subsurface interstitial O under the Si-terminated NiSi2(111) surface, 2.0 O atoms/nm², most stable site 2.58 to 5.16 Å deep | r²SCAN+rVV10 on rescaled rev-vdW-DF2 geometries (remark: the same calculation in rev-vdW-DF2 missed its lab check on pure metals; a whole plane shifted sideways, so it may depend on the slab's size) | ΔE$_{abs}$ of O vs. gas-phase H$_2$O − H$_2$ (negative = exothermic) 1.40 eV | relative energy vs. surface O 1.34 eV
gas-phase dissociative ionization e⁻ + n-C5H12 → nBu⁺ (rearranged) + CH3 + 2 e⁻, parent molecule: pentane | B2GP-PLYP-D3(BJ)//ωB97X-D3(BJ) (remark: this method's mean absolute error is over its lab check's limit) | thermochemical reaction threshold ΔE(0 K) 10.71 eV
bcc W(100) surface with one Ti adatom per surface cell, 161 Å² surface cell | DFT (r2SCAN) (remark: the bare face reconstructs in this cell) | mean W-Ti bond length between added atoms and substrate 2.73 Å
hydroxylated α-cristobalite SiO$_2$(101) (single silanols, 4.9 OH/nm²), band of the rock of CH3 bonded to Si (the 2nd highest in wavenumber of 4 such; one mode per cell) at the reacting site after the step O-H* + SiMe3Cl → O-SiMe2Cl* + CH4, 1.6 nm² cell | DFT (PBEsol) (remark: such values missed their lab check in r2SCAN+rVV10; the product may have lower forms) | harmonic frequency 800 1/cm